With r2SCAN, we obtain for a neutral Sr vacancy in tetragonal SrTiO3 (I4/mcm) (Sr-rich) a formation enthalpy of 9.41 eV.
With r2SCAN+rVV10, we obtain for a neutral vacancy on the bismuth sublattice in tetradymite-type Bi<sub>2</sub>Se<sub>2</sub>Te (Bi-rich) a formation enthalpy of 2.89 eV.
Calculations on a neutral O vacancy in YScO3 (Pnma) (site 8d at 0.19 0.57 0.69, O-rich) with r2SCAN yield a formation enthalpy of 7.01 eV.
Calculations on a neutral vacancy on the bismuth sublattice in Sc<sub>4</sub>BiSb<sub>3</sub> (scandium bismuth antimonide) (I4/mmm, no. 139) (Bi-rich) with r2SCAN+rVV10 yield a formation enthalpy of 2.90 eV.
With r2SCAN, we obtain for a neutral vacancy on the titanium sublattice in C<sub>2</sub>NTi<sub>3</sub> (Immm, no. 71) (site 4i at 0 0 0.33, Ti-rich) a formation enthalpy of 6.58 eV.
Calculations on a neutral Ag vacancy in AgGaO2 (Pna21) (Ag-rich) with r2SCAN yield a formation enthalpy of 1.28 eV.
Calculations on a neutral vacancy on the selenium sublattice in rhombohedral Bi<sub>2</sub>Se<sub>3</sub> (site 6c at 0 0 0.21, Se-rich) with r2SCAN+rVV10 yield a formation enthalpy of 1.91 eV.
With r2SCAN+U, we obtain for a neutral vacancy on the lithium sublattice in Li<sub>2</sub>FeF<sub>5</sub> (lithium iron fluoride) (C2/c, no. 15) (Li-rich) a formation enthalpy of 6.66 eV.